Compound & Case & Theory & Remark & Result \\
\hline
amorphous Al2O3 with 7.2 OH per nm² & reaction O-H* + ZnEt2 → O-ZnEt* + C2H6 (ZnEt2 = diethylzinc) at a full inhibitor layer of aniline (bound by aniline + OH* → C6H6N* + H2O; 4.5 per nm²), 1.11 nm² cell, gas at 10 Pa & transition-state theory on rev-vdW-DF2//r2SCAN+rVV10 & not checked against measurements; one patch of a glass that a learned potential made; the slab has a lower form; with estimated vibrations & Arrhenius activation energy referenced to the adsorbed state at 250 °C 2.03 eV; lg(k/s⁻¹) for the reaction starting from the adsorbed state, 250 °C -7.8; log10(k$_{rev}$/s⁻¹) at 250 °C -12.1; log10 of the reaction probability per surface collision at 250 °C -22.1 \\
clean Cu(111) & reaction Ru(acac)2(CO)2 → Ru(acac)(CO)2* + acac* (Ru(acac)2(CO)2 = bis(acetylacetonato)dicarbonylruthenium) at a full inhibitor layer of butanethiol (bound by BuSH → C4H9S* + ½ H2; 6.1 per nm²), surface cell area 1.48 nm², p = 10 Pa & transition-state theory on r2SCAN+rVV10 & not checked against measurements; a surface atom is drawn up, over an unknown barrier; from a constrained structure, not a true saddle; its electronic state is in doubt; with estimated vibrations & Arrhenius activation energy referenced to the adsorbed state at 250 °C 2.93 eV; log10 of the prefactor of the reaction from the adsorbed state in s⁻¹ at 250 °C 12.8; lg(k/s⁻¹) for the reaction starting from the adsorbed state, 250 °C -15.4; log10 of the reaction probability per surface collision at 250 °C -31.3 \\
clean Mo(110) & reaction MoF6 → MoF5* + F* at a full inhibitor layer of butanal (bound by butanal → C4H7O* + ½ H2; 5.9 per nm²), surface cell area 1.54 nm², p = 10 Pa & transition-state theory on rev-vdW-DF2//r2SCAN+rVV10 & not checked against measurements; each molecule is taken to wait as the bound ion; from a constrained structure, not a true saddle; the adsorbed precursor is ionized, so this holds only at about one per cell; the inhibitors move aside, over an unknown barrier; the top may be a constrained point on the way into the layer; with estimated vibrations & Arrhenius activation energy referenced to the adsorbed state at 400 °C 1.71 eV; lg(k/s⁻¹) for the reaction starting from the adsorbed state, 400 °C -0.6; log10 of the forward turnover frequency in s⁻¹ at 400 °C, neglecting the reverse reaction -2.9 \\
clean TiN(100) & reaction [C8H17O3P]H* + MoO2Cl2 → [C8H17O3P]MoOCl2(OH)* at a full inhibitor layer of octylphosphonic acid (bound by OctPO3H2 → PC8H18O3* + ½ H2; 5.0 per nm²), less one molecule per cell,, surface cell area 1.78 nm², p = 10 Pa & transition-state theory on rev-vdW-DF2//r2SCAN+rVV10 & not checked against measurements; a higher saddle may lie on the way; from a constrained structure, not a true saddle; its electronic state is in doubt; the top may be a constrained point on the way into the layer; with estimated vibrations & Arrhenius activation energy referenced to the adsorbed state at 400 °C 0.95 eV; lg(k/s⁻¹) for the reaction starting from the adsorbed state, 400 °C 4.8; log10(k$_{rev}$/s⁻¹) at 400 °C 3.3; log10 of the forward turnover frequency in s⁻¹ at 400 °C, neglecting the reverse reaction -3.2 \\
clean Rh(111) & reaction Ru(EtCp)2 → Ru(EtCp)* + EtCp* (Ru(EtCp)2 = bis(ethylcyclopentadienyl)ruthenium), surface cell area 0.99 nm², p = 10 Pa & transition-state theory on rev-vdW-DF2//r2SCAN+rVV10 & this method missed its lab check on sticking probabilities; a higher saddle may lie on the way; crowded by its periodic images; its electronic state is in doubt; r2SCAN+rVV10's magnetism here may be an artefact; the adsorbed molecule has a nearly broken bond & Arrhenius activation energy referenced to the adsorbed state at 250 °C 0.15 eV; lg(k/s⁻¹) for the reaction starting from the adsorbed state, 250 °C 11.8 \\
amorphous HfO2 with 6.7 OH per nm² & reaction O-H* + HfCl4 → O-HfCl3* + HCl at a full inhibitor layer of FC6H4NH2 (bound by FC6H4NH2 + OH* → C6H5NF* + H2O; 3.3 per nm²), less one molecule per cell,, 1.19 nm² cell, gas at 10 Pa & transition-state theory on rev-vdW-DF2//r2SCAN+rVV10 & not checked against measurements; one patch of a glass that a learned potential made; with estimated vibrations & Arrhenius activation energy referenced to the adsorbed state at 250 °C 1.60 eV; lg(k/s⁻¹) for the reaction starting from the adsorbed state, 250 °C -2.3; log10(k$_{rev}$/s⁻¹) at 250 °C 8.0; log10 of the reaction probability per surface collision at 250 °C 0.0 \\
clean Ru(0001) & reaction Ta(NtBu)(NMe2)3 → C10H26N4Ta* + H* (by C-H scission; Ta(NtBu)(NMe2)3 = (tert-butylimido)tris(dimethylamido)tantalum) at a full inhibitor layer of butanethiol (bound by BuSH → C4H9S* + ½ H2; 5.7 per nm²), surface cell area 1.57 nm², p = 10 Pa & transition-state theory on optB88-vdW//r2SCAN+rVV10 & not checked against measurements; a surface atom is drawn up, over an unknown barrier; from a constrained structure, not a true saddle; with estimated vibrations & Arrhenius activation energy referenced to the adsorbed state at 250 °C 5.13 eV; lg(k/s⁻¹) for the reaction starting from the adsorbed state, 250 °C -40.6; log10 of the reaction probability per surface collision at 250 °C -52.0 \\
a-Si$_{3}$N$_{4}$ with 4.3 NH$_{2}$/nm² and 4.3 NH/nm² & reaction N-H* + HfCl4 → N-HfCl3* + HCl at a full inhibitor layer of (3-aminopropyl)triethoxysilane (bound by APTES → SiC9H22NO3* + H*; 1.7 per nm²), surface cell area 1.16 nm², p = 10 Pa & transition-state theory on r2SCAN+rVV10 & not checked against measurements; its edge-sharing tetrahedra may be unusually reactive; one patch of a glass that a learned potential made; the reference layer relaxed to a lower form; the slab has a lower form; with estimated vibrations & Arrhenius activation energy referenced to the adsorbed state at 250 °C 1.45 eV; log10 of the prefactor of the reaction from the adsorbed state in s⁻¹ at 250 °C 13.1; lg(k/s⁻¹) for the reaction starting from the adsorbed state, 250 °C -0.8; log10 of the reaction probability per surface collision at 250 °C -1.3 \\
a-SiO$_{2}$ (4.1 OH/nm²) & reaction O-H* + Ru(EtCp)2 → O-Ru(EtCp)* + EtCpH (Ru(EtCp)2 = bis(ethylcyclopentadienyl)ruthenium) at a full inhibitor layer of (tert-butyl)(dimethylamino)dimethylsilane (bound by SiMe2(tBu)(NMe2) + H* → SiC6H15* + C2H7N; 2.1 per nm²), less one molecule per cell,, surface cell area 1.45 nm², p = 10 Pa & transition-state theory on rev-vdW-DF2//r2SCAN+rVV10 & not checked against measurements; a higher saddle may lie on the way; an unconfirmed saddle; one patch of a glass that a learned potential made; the slab has a lower form; with estimated vibrations & Arrhenius activation energy referenced to the adsorbed state at 250 °C 2.40 eV; lg(k/s⁻¹) for the reaction starting from the adsorbed state, 250 °C -12.0; log10(k$_{rev}$/s⁻¹) at 250 °C 8.8; log10 of the reaction probability per surface collision at 250 °C -23.7 \\
clean W(110) & reaction HfI4 → HfI3* + I* at a full inhibitor layer of aniline (bound by aniline → C6H6N* + ½ H2; 2.7 per nm²), surface cell area 1.48 nm², p = 10 Pa & transition-state theory on rev-vdW-DF2//r2SCAN+rVV10 & not checked against measurements; a higher saddle may lie on the way; with estimated vibrations & Arrhenius activation energy referenced to the adsorbed state at 250 °C 0.20 eV; lg(k/s⁻¹) for the reaction starting from the adsorbed state, 250 °C 11.2; log10(k$_{rev}$/s⁻¹) at 250 °C 5.4; log10 of the forward turnover frequency in s⁻¹ at 250 °C, neglecting the reverse reaction 2.9 \\
Cu$_{2}$O(100) with 5.6 bridging OH/nm² (model of native copper oxide) & reaction butanal → butanal* (bound by its C and its O, with one of the surface's OH pulled off it and onto the C), surface cell area 1.43 nm², p = 10 Pa & transition-state theory on r2SCAN+rVV10 & this method missed its lab check on sticking probabilities & Arrhenius activation energy referenced to the adsorbed state at 250 °C 0.77 eV; log10 of the prefactor of the reaction from the adsorbed state in s⁻¹ at 250 °C 11.7; lg(k/s⁻¹) for the reaction starting from the adsorbed state, 250 °C 4.4; log10(k$_{rev}$/s⁻¹) at 250 °C 4.5; log10 of the forward turnover frequency in s⁻¹ at 250 °C, neglecting the reverse reaction -1.9 \\
wurtzite CoO(0001) with 5.7 bridging OH per nm² (a model of native cobalt oxide) & reaction Ru(tmm)(CO)3 → Ru(tmm)(CO)2* + CO (Ru(tmm)(CO)3 = tricarbonyl(trimethylenemethane)ruthenium) at a full inhibitor layer of 3-hexyne (bound by hexyne + H* → C6H11*; 2.8 per nm²), less one molecule per cell,, surface cell area 1.40 nm², p = 10 Pa & transition-state theory on HSE06-D3(BJ)//r2SCAN+rVV10 & not checked against measurements; an unconfirmed saddle; with estimated vibrations & Arrhenius activation energy referenced to the adsorbed state at 250 °C 2.25 eV; lg(k/s⁻¹) for the reaction starting from the adsorbed state, 250 °C -8.6; log10(k$_{rev}$/s⁻¹) at 250 °C 2.7; log10 of the reaction probability per surface collision at 250 °C -20.8 \\
amorphous MoO$_{3}$ with 4.1 OH/nm² (model of the native oxide on Mo) & reaction O-H* + Ru(tmm)(CO)3 → O-Ru(CO)3(tmm·H)* (Ru(tmm)(CO)3 = tricarbonyl(trimethylenemethane)ruthenium) at a full inhibitor layer of bis(dimethylamino)dimethylsilane (bound by SiMe2(NMe2)2 + H* → SiC4H12N* + C2H7N; 2.0 per nm²), surface cell area 1.46 nm², p = 10 Pa & transition-state theory on r2SCAN+rVV10 & not checked against measurements; a structure isn't fully relaxed; from a constrained structure, not a true saddle; one patch of a glass that a learned potential made; with estimated vibrations & Arrhenius activation energy referenced to the adsorbed state at 250 °C 1.49 eV; log10 of the prefactor of the reaction from the adsorbed state in s⁻¹ at 250 °C 13.2; lg(k/s⁻¹) for the reaction starting from the adsorbed state, 250 °C -1.2; log10(k$_{rev}$/s⁻¹) at 250 °C 3.3; log10 of the forward turnover frequency in s⁻¹ at 250 °C, neglecting the reverse reaction -10.3 \\
bare Co(0001) & reaction Ru(EtCp)2 → C14H17Ru* + H* (by C-H scission; Ru(EtCp)2 = bis(ethylcyclopentadienyl)ruthenium) at a full inhibitor layer of butylphosphonic acid (bound by BuPO3H2 → PC4H10O3* + ½ H2; 5.4 per nm²), less one molecule per cell,, 1.47 nm² cell, gas at 10 Pa & transition-state theory on optB88-vdW//r2SCAN+rVV10 & not checked against measurements; with estimated vibrations & Arrhenius activation energy referenced to the adsorbed state at 250 °C 2.23 eV; lg(k/s⁻¹) for the reaction starting from the adsorbed state, 250 °C -8.4; log10(k$_{rev}$/s⁻¹) at 250 °C 8.5; log10 of the reaction probability per surface collision at 250 °C -18.3 \\
native-oxide model for ruthenium consisting of a disordered RuO$_{2}$ layer on Ru(0001) with 3.8 OH per square nanometre & reaction HfCl4 → HfCl3* + Cl* at a full inhibitor layer of 3-hexyne (bound by hexyne → C6H10*; 0.6 per nm²), surface cell area 1.57 nm², p = 10 Pa & transition-state theory on rev-vdW-DF2//r2SCAN+rVV10 & not checked against measurements; its electronic state is in doubt; one patch of a glass that a learned potential made; with estimated vibrations & Arrhenius activation energy referenced to the adsorbed state at 250 °C 0.36 eV; lg(k/s⁻¹) for the reaction starting from the adsorbed state, 250 °C 9.6; log10(k$_{rev}$/s⁻¹) at 250 °C 12.6; log10 of the forward turnover frequency in s⁻¹ at 250 °C, neglecting the reverse reaction 4.1 \\